DFT results

[r²SCAN+U] Nb6V3O11 (P-3m1): calculated energy gap = 1.0 eV
[HSE06] MgAs4 (P41212): calculated energy gap = 1.4 eV
[HSE06] germanium dibromide (Cmcm): calculated energy gap = 1.8 eV
[r²SCAN+rVV10] Al3Si10P3 (Pmm2): calculated energy gap = 0.9 eV